First-principles data

According to r2SCAN+rVV10, a free-standing (100) film of 2 cation layers cut from body-centred tetragonal (P42/mnm) AlN (5.3 x 5.3 x 3.1 Å reference cell for hkl, uncovered surfaces) (remark: not checked against measurements; the film left that phase as it relaxed, and what it became depends on the search) has a surface excess stress per side of the slab, parallel to the 3.10 Å cell axis (negative if compressive) of -6.05 N/m, an excess stress per surface transverse to the 3.10 Å cell edge (positive values tensile) of -6.98 N/m and an absolute in-plane excess shear stress per surface parallel to the 3.10 Å cell edge of 0.00 N/m.